Computed values

* Al in place of Hf paired with a vacancy of O at the head-to-tail 90° domain wall on (011) in polar orthorhombic (Pca21) HfO2, a twin that exchanges b and c, by the operation (a,c,b), charge +1, defect at (0.5, 0, 0.5) and (0.25, -0.25, 0.75) of the non-polar parent's cell, 3-fold O site, one defect per 74 Å² of wall: r2SCAN+rVV10 shortest bond of Al (at its best place at the wall) 1.84 Å, Bader charge of Al (at its best place at the wall) 2.59 e, shortest bond of Al (in its preferred domain) 1.83 Å, Bader charge of Al (in its preferred domain) 2.59 e